Computed values

[rev-vdW-DF2] loss of one H atom from adsorbed CHC to the surface, forming C2* and H*, on Si-terminated NiSi₂(111) (remark: this method missed its lab check): activation barrier from the adsorbed reactant = 1.29 eV
[rev-vdW-DF2] reaction Ru(C2H5)Cp(CO)2* → Ru(CH3CH)Cp(CO)2* + H* on Ru(0001) precovered with 10.1 H per nm², simulation cell of 1.59 nm² in the surface plane (remark: this method missed its lab check on clean surfaces' barriers; the search may have missed a lower arrangement of the layer; further bonds break past the saddle): activation barrier from the adsorbed reactant = 0.37 eV, energy of the transition state relative to the gas-phase reactant = -2.09 eV, energy of the transition state less that on the clean surface, both relative to the gas = 0.44 eV
[optB88-vdW//rev-vdW-DF2] the reaction CH3CH(CH3)CH3* → CH3CH(CH2)CH3* + H* on Al/Rh-terminated RhAl(110) (remark: the same calculation in rev-vdW-DF2 missed its lab check): activation barrier from the adsorbed reactant = 1.04 eV, energy of the transition state relative to the gas-phase reactant = 0.47 eV
[rev-vdW-DF2] N₂H₄(a) → NH₂NH(a) + H(a) on the Ir(111) surface with a preadsorbed fluorine density of 13.6 atoms/nm², simulation cell of 1.03 nm² in the surface plane (remark: this method missed its lab check on clean surfaces' barriers): activation barrier from the adsorbed reactant = 2.35 eV, reverse activation barrier from the separately adsorbed products = 1.12 eV, energy of the transition state less that on the clean surface, both relative to the gas = -1.15 eV
[r2SCAN+rVV10//rev-vdW-DF2] the reaction CH3N(CH2)CH2CHN(C)CH3* → CH3N(C)CHCH2N(CH2)CH2* + H* on Al/Co-terminated CoAl(110) (remark: the same calculation in rev-vdW-DF2 missed its lab check; the slab's lower magnetic state isn't used): activation barrier from the adsorbed reactant = 0.52 eV
[r2SCAN+rVV10//rev-vdW-DF2] CH₃NH₂* → CH₃* + NH₂* on Al-terminated Al₃Ta(110) (remark: the same calculation in rev-vdW-DF2 missed its lab check): activation barrier from the adsorbed reactant = 1.88 eV, energy of the transition state relative to the gas-phase reactant = 0.69 eV
[r2SCAN+rVV10//rev-vdW-DF2] loss of one Cl atom from adsorbed SiClN(CH₃)₂ to the surface, forming SiN(CH₃)₂* and Cl*, on Si-terminated WSi₂(112) in the tetragonal phase (remark: the same calculation in rev-vdW-DF2 missed its lab check): activation barrier from the adsorbed reactant = 0.51 eV
[rev-vdW-DF2] loss of one H atom from adsorbed SiH₃OCH₃ to the surface, forming SiH₂OCH₃* and H*, on Si-terminated NbSi₂(101̄2) (remark: this method missed its lab check): activation barrier from the adsorbed reactant = 0.03 eV, energy of the transition state relative to the gas-phase reactant = -1.16 eV
[r2SCAN+rVV10//rev-vdW-DF2] SiCl₃CH₂CHCH₂_ad → SiCl₂CH₂CHCH₂_ad + Cl_ad on PtSi (011) (Si-terminated, axes b < a < c) (remark: the same calculation in rev-vdW-DF2 missed its lab check): activation barrier from the adsorbed reactant = 0.96 eV, energy of the transition state relative to the gas-phase reactant = -1.16 eV
[RPBE//rev-vdW-DF2] SiHCl₃* dissociation to SiHCl₂* + Cl* at the (321) surface of molybdenum (remark: it probably has a faster way to split; the saddle is mainly another motion than the bond's breaking; further bonds break past the saddle): activation barrier from the adsorbed reactant = 0.42 eV, energy of the transition state relative to the gas-phase reactant = 0.49 eV
[optB88-vdW//rev-vdW-DF2] the reaction CH2CHCHCH* → CHCHCHCH* + H* on Si-terminated hexagonal MoSi2(10-11) (remark: the same calculation in rev-vdW-DF2 missed its lab check; the barrier may be far too high, as the path may not begin at the reactant's lowest pose): activation barrier from the adsorbed reactant = 0.96 eV
[rev-vdW-DF2] loss of one H atom from adsorbed AlH₂F to the surface, forming AlHF* and H*, on Al-terminated RuAl(100) (remark: this method missed its lab check): activation barrier from the adsorbed reactant = 1.08 eV, energy of the transition state relative to the gas-phase reactant = -1.29 eV